First-principles data

When TaPdSi (P-62m, No. 189) is calculated with r2SCAN+rVV10, the density of electronic states g(E) within roughly 0.2 eV on either side of the Fermi level is 0.759 states/eV per atom.
When Sn2V2CGe3 (Pmm2, No. 25) (on the lattice of Sn2Si2CGe3) is calculated with HSE06 (remark: doubtful: the cell isn't fully relaxed), the density of electronic states g(E) within roughly 0.2 eV on either side of the Fermi level is 0.306 states/eV per atom, the DOS spin polarization near E_F is -3.86 % and the maximum atom-resolved spin moment is 2.439 μ_B.
We ran rVV10 on Zr2Ti2GeSi (P4mm) (+1% biaxial strain in the (001) plane) and found that its density of electronic states g(E) within roughly 0.2 eV on either side of the Fermi level is 0.915 states/eV per atom, its energy difference ΔE with respect to the unstrained lattice is 2.697 meV atom⁻¹ and its average in-plane stress (σ_xx + σ_yy)/2 (tensile > 0) is 2.410 GPa.
We ran PBEsol on rock-salt HfC (+1.5% uniaxial strain along [110], other dimensions held) and found that its density of electronic states g(E) within roughly 0.2 eV on either side of the Fermi level is 0.145 states/eV per atom, its ħω_p (directional average) is 3.545 eV, its ⟨ρλ⟩ (orientational average) is 26.90 10⁻¹⁶ Ω m², its energy difference ΔE with respect to the unstrained lattice is 4.082 meV atom⁻¹ and its uniaxial tensile stress (negative in compression) is 7.122 GPa.
When K2Ag4BiAs (Pmm2, No. 25) is calculated with r2SCAN+SOC, the density of electronic states g(E) within roughly 0.2 eV on either side of the Fermi level is 0.075 states/eV per atom.
When LaAl (Pm-3m, No. 221) is calculated with rSCAN, the density of electronic states g(E) within roughly 0.2 eV on either side of the Fermi level is 0.309 states/eV per atom and the average v_F is 5.259 10⁵ m/s.
When VCrIr3Mn3 (P-6m2, No. 187) (+2% uniaxial strain along [11-20]) is calculated with HISS (remark: doubtful: the cells may differ in a second way, such as a distortion that only some of them made, so their differences needn't come from the stated change), the density of electronic states g(E) within roughly 0.2 eV on either side of the Fermi level is 0.383 states/eV per atom, the energy difference ΔE with respect to the unstrained lattice is -42.78 meV atom⁻¹ and the uniaxial tensile stress (negative in compression) is -1.988 GPa.
We ran rev-vdW-DF2 on Al3N2P (P3m1, No. 156) and found that its density of electronic states g(E) within roughly 0.2 eV on either side of the Fermi level is 0.103 states/eV per atom, its Hill shear modulus is 65.69 GPa, its VRH Young's modulus is 167.5 GPa, its elastic stiffness coefficient c11 is 207.2 GPa, its elastic stiffness coefficient c12 is 61.99 GPa and its elastic stiffness coefficient c13 is 72.80 GPa.
We ran r²SCAN on Hg2BrI (P42cm) and found that its density of electronic states g(E) within roughly 0.2 eV on either side of the Fermi level is 0.937 states/eV per atom.
We ran PBEsol on TiNiSn (P6_3/mmc, No. 194) and found that its density of electronic states g(E) within roughly 0.2 eV on either side of the Fermi level is 0.922 states/eV per atom, its ħω_p (directional average) is 4.185 eV, its basal-plane Drude plasma energy ħω_p is 2.568 eV, its c-axis unscreened plasma energy is 6.273 eV, its ⟨ρλ⟩ (orientational average) is 9.298 10⁻¹⁶ Ω m² and its ρλ perpendicular to the c-axis is 25.99 10⁻¹⁶ Ω m².
We ran r²SCAN on Cu6SnSb (Fm-3m, No. 225) (on the lattice of Rh6SnSb) and found that its density of electronic states g(E) within roughly 0.2 eV on either side of the Fermi level is 0.283 states/eV per atom.
We ran WC on NbV2Zn3 (C2/m, No. 12) (on the lattice of NbV2Al3) and found that its density of electronic states g(E) within roughly 0.2 eV on either side of the Fermi level is 0.817 states/eV per atom.
When A15 Ta is calculated with r2SCAN-L, the density of electronic states g(E) within roughly 0.2 eV on either side of the Fermi level is 0.828 states/eV per atom.
We ran PBEsol on CeTaSbO (P4/nmm) and found that its density of electronic states g(E) within roughly 0.2 eV on either side of the Fermi level is 1.722 states/eV per atom, its DOS spin polarization near E_F is 87.29 %, its Hill shear modulus is 56.61 GPa, its VRH Young's modulus is 144.1 GPa, its elastic stiffness coefficient c11 is 170.3 GPa and its elastic stiffness coefficient c12 is 119.6 GPa.
When Ni5Ag (P4/mmm, No. 123) (on the lattice of Pd5Ag) is calculated with HSE06 (remark: doubtful: a control may not isolate what it is meant to, or may not be quite as described), the density of electronic states g(E) within roughly 0.2 eV on either side of the Fermi level is 0.475 states/eV per atom, the DOS spin polarization near E_F is -51.97 % and the maximum atom-resolved spin moment is 1.168 μ_B.
When RhPt5 (C2/m, No. 12) (+1.2% uniaxial strain along [100]) is calculated with r²SCAN, the density of electronic states g(E) within roughly 0.2 eV on either side of the Fermi level is 1.792 states/eV per atom, the energy difference ΔE with respect to the unstrained lattice is 1.230 meV atom⁻¹ and the uniaxial tensile stress (negative in compression) is 2.151 GPa.
We ran r2SCAN+SOC on Ti3W2Al (P4/mmm, No. 123) and found that its density of electronic states g(E) within roughly 0.2 eV on either side of the Fermi level is 0.906 states/eV per atom.
When IrCu2Al (I4/mmm, No. 139) is calculated with WC, the density of electronic states g(E) within roughly 0.2 eV on either side of the Fermi level is 0.514 states/eV per atom and the average v_F is 5.188 10⁵ m/s.
When beta-Sn (I4_1/amd, No. 141) is calculated with r2SCAN+rVV10, the density of electronic states g(E) within roughly 0.2 eV on either side of the Fermi level is 0.436 states/eV per atom and the average v_F is 13.35 10⁵ m/s.
When C15 TaV2 (Fd-3m, No. 227) (+1.6% biaxial strain in the (111) plane) is calculated with PBEsol, the density of electronic states g(E) within roughly 0.2 eV on either side of the Fermi level is 1.437 states/eV per atom, the energy difference ΔE with respect to the unstrained lattice is 3.612 meV atom⁻¹ and the average in-plane stress (σ_xx + σ_yy)/2 (tensile > 0) is 3.013 GPa.
We ran HSE06+D3(BJ) on TiMoS3Se (P3m1, No. 156) and found that its density of electronic states g(E) within roughly 0.2 eV on either side of the Fermi level is 0.180 states/eV per atom, its Hill shear modulus is 38.62 GPa, its VRH Young's modulus is 96.28 GPa, its elastic stiffness coefficient c11 is 206.3 GPa, its elastic stiffness coefficient c12 is 60.40 GPa and its elastic stiffness coefficient c13 is 13.10 GPa.
When AgCuZn4 (P4/mmm, No. 123) is calculated with WC, the density of electronic states g(E) within roughly 0.2 eV on either side of the Fermi level is 0.332 states/eV per atom.
When SrSi2 (P-3m1, No. 164) is calculated with HISS, the density of electronic states g(E) within roughly 0.2 eV on either side of the Fermi level is 0.126 states/eV per atom.
We ran LDA on Ti2MoS5Se (P3m1, No. 156) and found that its density of electronic states g(E) within roughly 0.2 eV on either side of the Fermi level is 0.302 states/eV per atom.